Computed values

a-MgAl2O4, reaction Al-O + H2O → Al-OH + H-O of one molecule with one Al-O bond, local environment of one typical 1.91 Å bond: 6 O around the attacked Al, 3 Al and 1 Mg around the departing O, with angles of 91°, 95° and 166° to the bond at the latter; r2SCAN+rVV10 (remark: barely checked against measurements; a learned potential made the glass; other bonds change too; probably about 0.2 eV too low, to judge by coupled cluster on molecules; the search is unsure in glasses with a metal; includes the molecule's move from another atom, where it may react more easily); activation barrier (from the molecule's lowest state beside the bond): 2.68 eV
H-covered Si(001)-2×1, with its top layer of Ge, reaction H* + H* → H2(g) (recombinative desorption; both atoms leave one Ge atom) with both atoms from the first of two neighbouring top atoms that aren't dimerised (GeH-H and GeH-H), in-plane supercell area 2.36 nm²; RPBE//r2SCAN+rVV10 (remark: r2SCAN+rVV10 missed its lab check on barriers); activation barrier: 1.59 eV; reverse barrier (from the adsorbed products): 0.64 eV
a-Si3N4 with 4.3 NH2/nm² and 4.3 NH/nm², reaction APTES → SiC9H23NO3* (in which the surface's N-Si bond parts; APTES = (3-aminopropyl)triethoxysilane), in-plane cell area 1.16 nm²; ωB97M-V//r2SCAN+rVV10 (remark: r2SCAN+rVV10 missed its lab check on barriers; crowded by its periodic images; its edge-sharing tetrahedra may be unusually reactive; one patch of a glass that a learned potential made; the slab has a lower form); activation barrier (from the adsorbed state): 1.52 eV
otherwise clean Ge (001)-2×1 surface with −3.0% in-plane lattice strain, reaction Cl* + H* → HCl(g) (recombinative desorption) at the two atoms of one dimer (Ge-Cl and Ge-H), in-plane supercell area 2.41 nm²; rev-vdW-DF2//r2SCAN+rVV10 (remark: r2SCAN+rVV10 missed its lab check on barriers); activation barrier: 1.40 eV; reverse barrier (from the adsorbed products): 0.10 eV; overall barrier (largest rise from any state to a later one, desorption included): 1.55 eV
bare CoSi2(111), ending in a Si-Co-Si trilayer, reaction BuSH → C4H8* + HS* + H* (in which further bonds part too; BuSH = butanethiol), 1.10 nm² cell; r2SCAN+rVV10 (remark: this method missed its lab check on barriers; a structure isn't fully relaxed); activation barrier (from the adsorbed state): 1.09 eV; transition-state energy (relative to the separated reactants): -0.20 eV
GaN (0001) surface, 2×2, Ga adatoms, otherwise adsorbate-free, reaction N2H4(g) → N2H3* + H* (dissociative adsorption; N2H3 goes to the Ga rest atom and H to the Ga adatom) at an adatom and the nearest rest atom (bare Ga and bare Ga), in-plane supercell area 1.05 nm²; RPBE//r2SCAN+rVV10 (remark: r2SCAN+rVV10 missed its lab check on barriers); activation barrier (from the adsorbed state): 1.09 eV; transition-state energy (relative to the separated reactants): 0.18 eV; reverse barrier: 0.59 eV
clean Cu(111), reaction HfCl4 → HfCl3* + Cl*, in-plane cell area 0.88 nm²; r2SCAN+rVV10 (remark: this method missed its lab check on barriers); activation barrier (from the adsorbed state): 0.13 eV; transition-state energy (relative to the separated reactants): -1.11 eV
W(110) whose terrace holds 5.3 Cl atoms per nm², etch step *WOCl3 + *Cl → WOCl4(g) (the W is an adatom, and takes Cl from the terrace), 1.13 nm² slab cell; rev-vdW-DF2//r2SCAN+rVV10 (remark: not checked against measurements); activation barrier: 0.71 eV; reverse barrier (from an intermediate): 0.16 eV; overall barrier (largest rise from any state to a later one, desorption included): 4.78 eV
hydrogen-covered silicon (001)-2×1 surface with its in-plane lattice parameter changed by +3.0%, reaction SiH2(g) + H* → SiH3* (insertion in a surface bond) at a surface Si atom, in-plane supercell area 2.51 nm²; r2SCAN+rVV10 (remark: not checked against measurements; no saddle was found); activation barrier (from the start of the path): 0.00 eV
methylated amorphous SiO2 (a model of SiOCH), with 2.8 Si-CH3 and 1.4 OH per nm², carrying the product of C-H* + RuO4 → C-(RuO4·H)*, reaction RuO2(OH)(μ-O)* + H2 → RuHO(OH)2(μ-O)*, in-plane cell area 1.45 nm²; r2SCAN+rVV10 (remark: not checked against measurements; one patch of a glass that a learned potential made; the slab may have a lower form); activation barrier (from the adsorbed state): 1.11 eV; transition-state energy (relative to the separated reactants): 1.03 eV; reaction energy (from the separated reactants to the adsorbed products): -0.86 eV
clean TiN(100) surface, reaction hexyne → C6H9* + H* (by C-H scission, on the surface's metal atoms; hexyne = 3-hexyne), in-plane cell area 1.16 nm²; RPBE//r2SCAN+rVV10 (remark: r2SCAN+rVV10 missed its lab check on barriers); activation barrier (from the adsorbed state): 1.32 eV; transition-state energy (relative to the separated reactants): 1.65 eV
clean (0001)-oriented α-Al2O3 slab, etch step *Al + *OH + HCl(g) → *Al-Cl + H2O(g) (HCl turning OH into H2O; once the site has reacted with 1 HCl), 1.37 nm² slab cell; HSE06-D3(BJ)//r2SCAN+rVV10 (remark: not checked against measurements; a barrierless path may exist; the barrier may be largely the molecule's release from another site); activation barrier (from the adsorbed state): 0.69 eV; transition-state energy (relative to the separated reactants): -0.25 eV; reverse barrier (from the adsorbed products): 0.64 eV; overall barrier (largest rise from any state to a later one, desorption included): 1.52 eV
amorphous HfO2 surface bearing 6.7 OH groups per nm², reaction C5H13O3Si* + H2O → C5H14O3Si + OH* at a full inhibitor layer of trimethoxy(propyl)silane (bound by Si(nPr)(OMe)3 + H* → SiC5H13O2* + CH4O; 2.5 per nm²), in-plane cell area 1.19 nm²; optB88-vdW//r2SCAN+rVV10 (remark: r2SCAN+rVV10 missed its lab check on layers' densities and losses; one patch of a glass that a learned potential made); activation barrier (from the adsorbed state): 0.83 eV; transition-state energy (relative to the separated reactants): 0.20 eV; reaction energy (from the separated reactants to the adsorbed products): -0.08 eV; reaction energy (from the separated reactants to the separated products): 1.06 eV; desorption energy of the gaseous product: 1.14 eV
amorphous InGaZnO4 with 6.9 OH groups per square nanometer, reaction O-W(NtBu)2(NMe2)* + H2O → O-W(NtBu)2(OH)* + HNMe2 (co-reactant's ligand exchange; following O-H* + W(NtBu)2(NMe2)2 → O-W(NtBu)2(NMe2)* + HNMe2; the grafted W is bonded to one O and one OH of the surface), in-plane supercell area 1.16 nm²; RPBE//r2SCAN+rVV10 (remark: r2SCAN+rVV10 missed its lab check on barriers; a higher saddle may lie on the way; one patch of a glass that a learned potential made); activation barrier (from the adsorbed state): 1.36 eV; transition-state energy (relative to the separated reactants): 1.06 eV; reverse barrier (from the adsorbed products): 0.91 eV
α-AlF3(01-12) decorated with a single added AlF3 unit, ligand transfer F* + HBr → Br* + HF, which hands Br to the added Al atom (originally bonded to 5 F), 1.92 nm² slab cell; ωB97M-V//r2SCAN+rVV10 (remark: r2SCAN+rVV10 missed its lab check on barriers; the barrier may be largely the molecule's release from another site); activation barrier (from the adsorbed state): 1.56 eV; transition-state energy (relative to the separated reactants): 0.72 eV; reverse barrier (from the adsorbed products): 0.63 eV
clean Co(0001), reaction AlMe2(OiPr) → C5H12AlO* + H* (by C-H scission; AlMe2(OiPr) = isopropoxodimethylaluminium), in-plane cell area 0.84 nm²; RPBE//r2SCAN+rVV10 (remark: r2SCAN+rVV10 missed its lab check on barriers); activation barrier (from the adsorbed state): 0.53 eV; transition-state energy (relative to the separated reactants): 0.50 eV
clean Ru(0001), reaction HfCp(NMe2)3 → Hf(C5H5)(NMe2)2* + NMe2* (HfCp(NMe2)3 = (cyclopentadienyl)tris(dimethylamido)hafnium) at a full inhibitor layer of CF3COOH (bound by CF3COOH → C2O2F3* + ½ H2; 6.3 per nm²), less one molecule per cell,, in-plane cell area 1.57 nm²; rev-vdW-DF2//r2SCAN+rVV10 (remark: not checked against measurements; an unconfirmed saddle; the adsorbed precursor is ionized, so this holds only at about one per cell; the inhibitors move aside, over an unknown barrier); activation barrier (from the adsorbed state): 2.15 eV
otherwise H-covered Si(001)-2×1, reaction B2H6(g) → BH3* + BH3(g) (dissociative adsorption; one BH3 stays on the C atom) at the two atoms of one dimer (bare Si and bare C), 2.36 nm² cell; ωB97M-V//r2SCAN+rVV10 (remark: r2SCAN+rVV10 missed its lab check on barriers; the saddle covers only part of the step); activation barrier (from the adsorbed state): 0.21 eV; transition-state energy (relative to the separated reactants): -0.08 eV; overall barrier (largest rise from any state to a later one, desorption included): 0.46 eV
fluorinated β-Ga2O3 (010) surface with an F coverage of 11.6 nm⁻², ligand transfer F* + GeCl4 → Cl* + GeFCl3, which hands Cl to a top Ga atom (originally bonded to 3 F and 2 O), 1.37 nm² slab cell; r2SCAN+rVV10 (remark: this method missed its lab check on barriers; the surface is metastable, as it has a lower form); activation barrier (from the adsorbed state): 0.53 eV; transition-state energy (relative to the separated reactants): -0.36 eV; reverse barrier (from the adsorbed products): 0.24 eV
bare cubic TaN(100), distorted, reaction BuPO3H2 → O2P(OH)Bu* + H* (by O-H scission, on the surface's metal atoms; BuPO3H2 = butylphosphonic acid), in-plane cell area 1.54 nm²; rev-vdW-DF2//r2SCAN+rVV10 (remark: r2SCAN+rVV10 missed its lab check on barriers; a structure isn't fully relaxed; its electronic state is in doubt; the adsorbed molecule has all but reacted; the ideal slab's distortion is peculiar to this cell); activation barrier (from the adsorbed state): 0.78 eV
AlN(10-10) clean surface, reaction SiMe3(NMe2) → SiMe3* + NMe2* (dissociative adsorption), in-plane supercell area 0.93 nm²; r2SCAN+rVV10 (remark: this method missed its lab check on barriers); activation barrier (from the adsorbed state): 0.33 eV; transition-state energy (relative to the separated reactants): -1.58 eV; reverse barrier: 1.07 eV
GaN(11-20) surface without adsorbates, reaction Si (adatom) + Ga (top layer) → Si (top layer) + Ga (adatom) (an adatom's exchange into the top layer), in-plane supercell area 1.14 nm²; rev-vdW-DF2//r2SCAN+rVV10 (remark: not checked against measurements; its electronic state is in doubt); activation barrier: 0.88 eV; reverse barrier: 3.00 eV
hydroxylated (-111) surface of monoclinic ZrO2, with 4.5 bridging OH groups per nm², reaction C4H12NSi* + H2 → C4H13NSi + H* at a full inhibitor layer of bis(dimethylamino)dimethylsilane (bound by SiMe2(NMe2)2 + H* → SiC4H12N* + C2H7N; 2.3 per nm²), in-plane cell area 1.33 nm²; HSE06-D3(BJ)//r2SCAN+rVV10 (remark: r2SCAN+rVV10 missed its lab check on layers' densities and losses; a higher saddle may lie on the way); activation barrier (from the adsorbed state): 1.78 eV; transition-state energy (relative to the separated reactants): 1.64 eV
(100) facet of HfF4, ligand transfer F* + SOCl2 → Cl* + SOFCl, which hands Cl to a top Hf atom (originally bonded to 6 F), 1.52 nm² slab cell; r2SCAN+rVV10 (remark: this method missed its lab check on barriers; a higher saddle may lie on the way; a lower path may exist); activation barrier (from the adsorbed state): 1.22 eV; transition-state energy (relative to the separated reactants): 0.03 eV; reverse barrier (from the adsorbed products): 0.35 eV; overall barrier (largest rise from any state to a later one, desorption included): 1.38 eV